Calculated properties

formula & system & functional & remark & result \\
\hline
β-trisilicon tetranitride & substitutional titanium impurity at the silicon site (Ti$_{\mathrm{Si}}$), charge -2, spin 1, about Cs symmetry, nucleus: Ti with 5 N at 1.96 to 2.67 Å, part of the defect and with the most spin & DD-PBE0 on HSE06 geometries & transition-metal guests' couplings missed their lab check; much of the isotropic part may be the PAW potential's error; the orbital term is left out, and may be large & isotropic ⁴⁷Ti hyperfine coupling a 29.9 MHz \\
one Pb atom on free-standing graphene with a trivacancy & - & HSE06+rVV10 on r²SCAN+rVV10 geometries & the same calculation in r2SCAN+rVV10 missed its lab check & binding energy (at its deepest site, against the free atom, positive if bound) 4.10 eV; energy relative to the free atom (at the transition state for passing through) -2.63 eV; energy relative to an adatom on the pristine sheet (at its deepest site) -3.64 eV; energy relative to an adatom on the pristine sheet (at the transition state for passing through) -2.17 eV \\